Simulation summary

We ran r2SCAN-D4//ωB97X-D3(BJ) on the gas-phase addition Mo((CH3)3CN)2(N(CH3)2)2 + HCl → Mo((CH3)3CNH)((CH3)3CN)(N(CH3)2)2Cl (remark: not checked against measurements) and found that its enthalpy of reaction at 298 K is -88.9 kJ/mol.
When a complex of N replacing O and Al replacing Hf in HZO (Pc, No. 7) (polar orthorhombic phase, Hf and Zr in alternate (001) planes, charge -1, spin 1/2, on the O site with 2 Hf and 1 Zr at a mean 2.11 Å, about C1 symmetry, nucleus: Al with 5 O at 1.91 to 2.06 Å and 1 N at 1.97 Å, part of the defect, 1.97 Å from the atom with the most spin) is calculated with r2SCAN on HSE06 geometries (remark: this charge is never the stable one; the isotropic part lacks core polarization), the isotropic hyperfine parameter a for ²⁷Al is -37.8 MHz and the ²⁷Al anisotropic hyperfine constant b (A∥ = a + 2b) is 0.78 MHz.
We ran ωB97M-V/SMD//B3LYP-D4 on the aqueous cleavage of the Si-Si bond of SiH3-SiH3 (a cluster model of silicon) by F⁻ (no further explicit waters, etchant at 1 mol/L, associative path) (remark: this method missed its lab check; no saddle was found, so a constrained structure stands in for it; with so few waters the separated reactants lie too high, so the etchant seems too reactive) and found that its TS2 electronic energy referenced to the free reactants (Si-Si bond-breaking step) is -5.6 kJ/mol.
We ran HSE06 hybrid DFT on C replacing O in magnesia (net spin 2 μB at charge +2 and 3 μB at charge +1) (remark: one charge is never the lowest (negative U)) and found that its mass-weighted displacement ΔQ between charge states +2 and +1 is 5.48 amu^½ Å and its maximum displacement of any atom between the q = +2 and q = +1 geometries is 0.99 Å.
When a complex of Ga replacing In and C replacing O in bixbyite indium sesquioxide (Ia-3, No. 206) (in its lowest form at each charge) is calculated with DD-r2SCAN (remark: not checked against measurements), the defect relaxation volume in charge state +3 at EF = E_VBM is 12.8 Å3 and the V_rel (q = +3, EF = CBM) is 29.9 Å3.
When an O atom (neighbours Ga at 1.76 Å (which has 3 O), Zn at 1.97 Å (4 O), Zn at 2.02 Å (5 O); 2.72 Å from the defect) at an O vacancy holding one H (charge +1; as H on metal; the missing O was bonded to 2 Ga and 1 Zn; nearest metals Ga at 1.7 Å, Zn at 2.1 Å, Ga at 2.4 Å, Zn at 3.5 Å and Zn at 3.6 Å) in amorphous In-Ga-Zn oxide (In:Ga:Zn = 1:1:2) is calculated with LAK on r2SCAN geometries (remark: such values missed their lab check; a learned potential made the glass), the ¹⁷O quadrupolar coupling constant C_Q is -4.00 MHz and the electric-field-gradient (EFG) asymmetry η is 0.22.
We ran r2SCAN meta-GGA on a Ga atom (bonded to 4 O; 3.43 Å from the defect) at interstitial H (charge -1; as a hydroxyl; nearest metals Ga at 2.3 Å, Zn at 2.6 Å, Ga at 2.6 Å, In at 2.8 Å and Zn at 2.9 Å) in amorphous 1:4:1 indium-gallium-zinc oxide (remark: not checked against measurements; a learned potential made the glass; metals trap two of the electrons, and in HSE06 such forms are almost never as stable as charge +1; includes a lasting rearrangement of the glass; without the cell's charged background, about 0.2 eV higher per unit of positive charge; with the core hole its sign may differ) and found that its initial-state contribution to the Ga 1s binding energy shift from the average over Ga atoms in the defect-free film is -0.06 eV and its defect-induced initial-state shift in the Ga 1s binding energy of the same atom is 0.04 eV.
We ran PBEsol on HSE06 geometries on a complex of Zr replacing Al and Ti replacing Al in aluminum nitride (charge -1, spin 1/2, about Cs symmetry, nucleus: Al with 4 N at 1.87 to 1.88 Å, 2.83 Å from the atom with the most spin, mean of 2 alike) (remark: the ground state is unsure) and found that its ²⁷Al nuclear quadrupole coupling constant (NQCC) is -3.23 MHz and its Voronoi atomic spin population ρ is 0.036 electrons.
We ran harmonic transition-state theory on RPBE//rev-vdW-DF2 on the reaction TaBr* → Ta* + Br* on Si-terminated TaSi2(10-12) precovered with 3.9 Cl per nm² (1.53 nm² cell) (remark: an adsorbed state may be short-lived; only an estimate, as no saddle converged) and found that its log10 of the reverse rate constant in s⁻¹ at 300 °C, per site at unit coverages is 6.2.
We ran optB88-vdW//rev-vdW-DF2 on the reaction SiHCl3* → SiHCl2* + Cl* on Si-terminated MnP-type RhSi(011) (axes b < a < c) precovered with 20.2 Rh per nm² (1.58 nm² cell) (remark: the same calculation in rev-vdW-DF2 missed its lab check on clean surfaces' barriers; the saddle is mainly another motion than the bond's breaking) and found that its reverse activation energy relative to the separately adsorbed products is 2.66 eV and its ETS − E(gas-phase reactant) is -0.73 eV.
When Ta at an interstitial site in monoclinic zirconium oxide (P2_1/c, No. 14) (in the lowest form on its migration path) is calculated with r2SCAN meta-GGA (remark: a rival form or path lies close; not checked against measurements), the defect relaxation volume in charge state +2 at EF = E_VBM is 16.4 Å3 and the V_rel (q = +2, EF = CBM) is 16.6 Å3.
We ran PBE0-D3(BJ)/SMD//B3LYP-D4 on aqueous etching of the Si-C bond of SiF3-CH2SiH3, a cluster model of SiC or SiCO, by a pair of HF molecules (3 further explicit waters, etchant at 1 mol/L, its parts already together, associative path) (remark: this method missed its lab check) and found that its largest free energy barrier at 25 °C measured from the reactants or any preceding minimum is 140.7 kJ/mol and its per-bond log10 TST rate (rate in s⁻¹) for 1 M preassociated etchant at T = 25 °C is -11.9.
We ran PBE0-D3(BJ)//ωB97X-D3(BJ) on the reactant complex of the gas-phase abstraction Hf(CH3O)4 + Cl → Hf(CH3O)3(HCHO) + HCl (doublet) (remark: not checked against measurements) and found that its H_rel (298 K, separated reactants as zero) is -92.8 kJ/mol.
We ran r2SCAN meta-GGA on Ga vacancy near the pseudomorphic Al0.5Ga0.5N/GaN(0001) interface (3.5 Å into the Al0.5Ga0.5N from interface 2, the N face, (000-1), of GaN against Al0.5Ga0.5N, at a site bonded to 4 N) (remark: one site in one model; one charge is only metastable; the defect moves or rebonds away from this site; a broken-symmetry spin state; the same calculation in HSE06 missed its lab check) and found that its +2/+1 CTL relative to the GaN VBM is -0.79 eV.
We ran r2SCAN meta-GGA on a Zn atom (bonded to 4 O; 3.23 Å from the defect) at an O vacancy (charge +2; the missing O was bonded to 2 In and 1 Zn; nearest metals In at 2.3 Å, Zn at 2.6 Å, Zn at 2.8 Å, In at 2.9 Å and Zn at 3.2 Å) in amorphous 2:1:2 indium-gallium-zinc oxide (remark: not checked against measurements; a learned potential made the glass; without the cell's charged background, about 0.2 eV higher per unit of positive charge; with the core hole its sign may differ) and found that its initial-state contribution to the Zn 1s binding energy shift from the average over Zn atoms in the defect-free film is 0.41 eV and its defect-induced initial-state shift in the Zn 1s binding energy of the same atom is 0.26 eV.
We ran r2SCAN meta-GGA on an O atom (bonded to 1 In and 2 Zn; 3.29 Å from the defect) at interstitial H (charge -1; as a hydroxyl; nearest metals Zn at 2.5 Å, Ga at 2.7 Å, Zn at 2.7 Å, In at 2.9 Å and In at 2.9 Å) in amorphous In-Ga-Zn oxide (In:Ga:Zn = 2:1:3) (remark: such values missed their lab check; a learned potential made the glass; it may ionize in a larger cell; metals trap two of the electrons, and in HSE06 such forms are almost never as stable as charge +1; includes a lasting rearrangement of the glass) and found that its ¹⁷O quadrupolar coupling constant C_Q is 3.32 MHz and its electric-field-gradient (EFG) asymmetry η is 0.43.